Computed values

1. InGaAlAs3 (C2), Sb substituting for As (next to 1 Al, 1 Ga and 2 In), 1 in 18: DFT (r2SCAN) unit-cell edge length a 5.833 Å, lattice parameter b 17.50 Å, c-axis length 5.854 Å, mean dopant–neighbour distance over the 4 closest atoms 2.674 Å, volume change per atom 1.346 %
2. GeSi<sub>2</sub> (I4<sub>1</sub>/amd, No. 141): DFT (r2SCAN) unit-cell edge length a 3.898 Å, c-axis length 16.51 Å